DFT results

Compound	Symmetry	Case	Theory	Remark	Result
Mg2Rh4ZnSi (magnesium rhodium zinc silicide)	P4/mmm, No. 123	-	WC	-	DOS near E_F (about ±0.2 eV) 0.310 states/eV per atom
Pb4SiGe5	Cm	-	HSE06	-	DOS near E_F (about ±0.2 eV) 0.072 states/eV per atom
Ta2MoPd intermetallic	P4/mmm, No. 123	-	BEEF-vdW	-	DOS near E_F (about ±0.2 eV) 0.853 states/eV per atom; average v_F 4.115 10⁵ m/s; G_VRH 71.28 GPa; Young's modulus (Voigt–Reuss–Hill average) 191.7 GPa; C11 315.0 GPa; C12 168.0 GPa
LaZnSbN	R3m	on the lattice of LaZnAsN	r2SCAN	-	DOS near E_F (about ±0.2 eV) 0.578 states/eV per atom; average v_F 3.653 10⁵ m/s; polarization-averaged intraband plasma energy 3.735 eV; unscreened plasma energy in the basal plane 4.318 eV; Drude plasma energy ħω_p along the c axis 2.134 eV; product of resistivity and electron mean free path, averaged over directions 18.55 10⁻¹⁶ Ω m²
Zr2SiSb3	P-4m2	-	AM05	-	DOS near E_F (about ±0.2 eV) 0.323 states/eV per atom
B19 TiPd	-	-	r2SCAN	-	DOS near E_F (about ±0.2 eV) 1.041 states/eV per atom; average v_F 3.311 10⁵ m/s
Mo4WRu3 intermetallic	P4/mmm, No. 123	on the lattice of Ti4WRu3	mBEEF	-	DOS near E_F (about ±0.2 eV) 1.499 states/eV per atom
RuCu8 intermetallic	I4/mmm, No. 139	-	HISS	-	DOS near E_F (about ±0.2 eV) 0.268 states/eV per atom
Cu2SnTe3 (copper tin telluride)	Imm2, No. 44	at 6 GPa	optB86b-vdW	-	DOS near E_F (about ±0.2 eV) 0.098 states/eV per atom
Ta2Nb7 intermetallic	C2/m, No. 12	+2% biaxial strain in the (100) plane	optB88-vdW	-	DOS near E_F (about ±0.2 eV) 1.446 states/eV per atom
MnFe2Co3	P4/mmm	-	PBEsol+SOC	-	DOS near E_F (about ±0.2 eV) 0.434 states/eV per atom; largest single-site spin moment (m_max) 3.146 Bohr magnetons; max. abs. orbital moment on a single atom 0.072 Bohr magnetons
TiTaGaC	P-3m1	+3% biaxial strain in the (0001) plane, other dimensions held	HSE06	-	DOS near E_F (about ±0.2 eV) 0.271 states/eV per atom; elastic strain energy 33.33 meV atom⁻¹; mean biaxial stress (tension positive) 11.81 GPa
ScAgZn2 intermetallic	F-43m, No. 216	-	MS2	-	DOS near E_F (about ±0.2 eV) 0.393 states/eV per atom; average v_F 6.205 10⁵ m/s
ZrTaP (zirconium tantalum phosphide)	P-62m, No. 189	-	r2SCAN	-	DOS near E_F (about ±0.2 eV) 0.837 states/eV per atom
C1 Ge3 Pb1 Si3	Amm2, No. 38	+2.25% biaxial strain in the (010) plane	r2SCAN	-	DOS near E_F (about ±0.2 eV) 0.246 states/eV per atom; elastic strain energy 5.845 meV atom⁻¹; mean biaxial stress (tension positive) 2.255 GPa
Zr2RuVN4 (zirconium ruthenium vanadium nitride)	P3m1, No. 156	on the lattice of Zr2NbVN4	LDA	-	DOS near E_F (about ±0.2 eV) 0.511 states/eV per atom
ordered Ge0.25Sn0.625Si0.125	Cmm2, No. 35	+3% biaxial strain in the (001) plane, other dimensions held	LDA	-	DOS near E_F (about ±0.2 eV) 0.140 states/eV per atom
AlB2-type scandium diboride	P6/mmm, No. 191	+1.6% biaxial strain in the (0001) plane	LDA	-	DOS near E_F (about ±0.2 eV) 0.302 states/eV per atom; average v_F 6.011 10⁵ m/s; elastic strain energy 8.349 meV atom⁻¹; mean biaxial stress (tension positive) 8.486 GPa
CaLaAuCu	Amm2	on the lattice of CaLaPdCu	HSE12s	-	DOS near E_F (about ±0.2 eV) 0.641 states/eV per atom; average v_F 3.599 10⁵ m/s
AuIn2 intermetallic	I4/mcm, No. 140	-	PBEsol	-	DOS near E_F (about ±0.2 eV) 0.365 states/eV per atom; polarization-averaged intraband plasma energy 6.939 eV; unscreened plasma energy in the basal plane 7.117 eV; Drude plasma energy ħω_p along the c axis 6.571 eV; product of resistivity and electron mean free path, averaged over directions 11.69 10⁻¹⁶ Ω m²; ab-plane ρ × λ 11.38 10⁻¹⁶ Ω m²
ZrAgZn4 intermetallic	F-43m, No. 216	-	LDA	-	DOS near E_F (about ±0.2 eV) 0.670 states/eV per atom
MoZn5 intermetallic	Cmmm, No. 65	-	PBEsol	-	DOS near E_F (about ±0.2 eV) 0.361 states/eV per atom; G_VRH 66.09 GPa; Young's modulus (Voigt–Reuss–Hill average) 169.9 GPa; Poisson's ratio (Voigt–Reuss–Hill average) 0.285; aggregate compressional wave velocity V_P 5.098 km s⁻¹; polycrystalline transverse sound velocity 2.796 km s⁻¹
Sc3MoSn2N2 (scandium molybdenum tin nitride)	P3m1, No. 156	-	WC	-	DOS near E_F (about ±0.2 eV) 0.351 states/eV per atom
Ir3Zn intermetallic	Cmmm, No. 65	-	r2SCAN	-	DOS near E_F (about ±0.2 eV) 0.802 states/eV per atom; average v_F 4.835 10⁵ m/s; polarization-averaged intraband plasma energy 7.264 eV; product of resistivity and electron mean free path, averaged over directions 6.120 10⁻¹⁶ Ω m²
C2 Hf3 P1	P-3m1, No. 164	-	HSE12s+SOC	-	DOS near E_F (about ±0.2 eV) 0.154 states/eV per atom
B1 Hf2 Te1	R-3m, No. 166	-	SCAN	-	DOS near E_F (about ±0.2 eV) 0.396 states/eV per atom; average v_F 5.401 10⁵ m/s
Ti6Sc2O (titanium scandium oxide)	P-3m1, No. 164	-	LDA	-	DOS near E_F (about ±0.2 eV) 1.038 states/eV per atom
HfPd2In	Fm-3m	-	LAK	-	DOS near E_F (about ±0.2 eV) 0.557 states/eV per atom; average v_F 4.823 10⁵ m/s
Mo3Ru	P4/mmm	on the lattice of Ta3Ru	LDA	-	DOS near E_F (about ±0.2 eV) 1.269 states/eV per atom; average v_F 3.151 10⁵ m/s
ordered NbSe0.75S0.25	P-6m2, No. 187	at 15 GPa	revTPSS	doubtful: the average over energy may be far from the value at the Fermi level itself, and can even change the other way	DOS near E_F (about ±0.2 eV) 0.496 states/eV per atom
C2 Ge3 Pb5	R3m, No. 160	at 4 GPa	r²SCAN+SOC	-	DOS near E_F (about ±0.2 eV) 0.185 states/eV per atom
Pd2NiIn4 intermetallic	R-3m, No. 166	on the lattice of Pd2NiSn4	PBEsol	-	DOS near E_F (about ±0.2 eV) 0.515 states/eV per atom